Calculated properties

antifluorite K<sub>2</sub>Se | PBE | static dielectric constant 6.2
Li2CdSnS4 (Pmn21) | PBEsol | static dielectric constant 8.0
cotunnite HfO2 (Pnma), +2% biaxial strain in the (010) plane, other dimensions held | PBE | static dielectric constant 37.8; vs experiment: unstrained HfO2 (phase not stated): static permittivity 25 (bulk value)
AlB<sub>3</sub>N<sub>4</sub> (No. 160), under 1.5 GPa | PBE | static dielectric constant 8.7